DFT results

| Crystal | Space group | System | Functional | Remark | Work function [eV] |
|---|---|---|---|---|---|
| monoclinic CaNi2In2(010) surface | No. 12 | 9.9 Å film | HSE12s | - | 3.7 |
| monoclinic La4GeSb(100) surface | No. 11 | 12.2 Å film | HSEsol | - | 2.4 |
| tetragonal LaRhNiGa2(100) surface | No. 129 | 6.4 Å film | r2SCAN+rVV10 | - | 3.8 |
| tetragonal Mn3Ni(100) surface | No. 139 | 7.0 Å film | r2SCAN | doubtful | 4.2 |
| orthorhombic HfNb2Sb(001) surface | No. 63 | 7.1 Å film | AM05 | - | 3.5 |
| hexagonal Zr6SnBi2(10-10) surface | No. 189 | 20.0 Å film | PBEsol | - | 3.7 |
| monoclinic Ca2PtAs2(001) surface | No. 12 | 9.6 Å film | LDA | - | 4.4 |
| hexagonal Ta4SnC2As(11-20) surface | No. 187 | 8.1 Å film | r2SCAN+SOC | - | 4.2 |
| tetragonal CaPb(110) surface | No. 123 | 15.1 Å film | PBEsol | - | 3.0 |
| trigonal Fe7Ni2(0001) surface | No. 164 | 21.9 Å film | r2SCAN-L | - | 3.9 |
| tetragonal TaRh2Ga(110) surface | No. 123 | 6.1 Å film | HSE03+SOC | - | 4.5 |
| hexagonal YNiSn(10-10) surface | No. 189 | 12.5 Å film | r2SCAN | - | 3.3 |
| trigonal CoPdNi4(11-20) surface | No. 156 | 3.8 Å film | HSE06 | doubtful: the run may have ended in a false, metastable or unconverged electronic or spin state | 4.2 |
| cubic Pd6Ag2B(111) surface | No. 225 | 18.5 Å film | PBEsol | - | 5.1 |
| tetragonal CaPt2Ga2(100) surface | No. 129 | 4.1 Å film | PBEsol | - | 3.8 |
| ZrAgAl | - | (001) film, about 11 Å thick (on the ordered crystal's own axes) | HISS+SOC | - | 3.9 |
| tetragonal ordered Ag2Te0.5Se2.5(110) surface | No. 87 | 12.3 Å film | PBEsol | - | 4.8 |
| hexagonal ordered Hf0.5Zr0.5B2(11-20) surface | No. 191 | 4.7 Å film | HSE06 | - | 4.1 |
| monoclinic V2Pd5(001) surface | No. 15 | 10.5 Å film | HSE06 | doubtful | 4.2 |
| TaNbAgS4 | - | sheet | r2SCAN+SOC | doubtful | 5.9 |
| Pt7Ni2 | - | thin (11-20)-oriented layer, about 7 Å thick ({211} on the underlying cubic axes), with Pd for the outermost Pt | HSE06 | doubtful | 4.8 |
| tetragonal TiV3(001) surface | No. 129 | 12.5 Å film | PBEsol | - | 3.6 |
| ScBN2 | C2/m | (001) surface, 4.9 Å film | PBEsol | - | 4.6 |
| Hf3ZrTiSe9Cl | - | sheet, far pair | r2SCAN | - | 4.9 |
| hexagonal Ti2NSb(11-20) surface | No. 194 | 8.0 Å film | LDA | - | 4.1 |
| tetragonal La2Ni4P3(100) surface | No. 119 | 5.9 Å film | r2SCAN+rVV10 | - | 3.8 |
| Sc3GaO | P63/mmc | (10-10) surface, 10.5 Å film | r2SCAN+rVV10 | - | 4.0 |
| Sc2Hf2Zr | R-3m | (0001) surface, 13.0 Å film | optB88-vdW | - | 4.6 |
| Ta8Rh | - | thin (110)-oriented layer, about 14 Å thick, with Nb for the outermost Ta | HSE06 | - | 4.6 |
| monoclinic Sr2N2Cl(010) surface | No. 15 | 6.1 Å film | HSE06 | - | 1.5 |
| MoPt2Si2Ge | - | thin (010)-oriented layer, about 9 Å thick (on the ordered crystal's own axes) | HSE12s | - | 4.1 |
| orthorhombic WSnS4 | No. 59 | nanosheet, 1 layer | r2SCAN+rVV10 | - | 6.1 |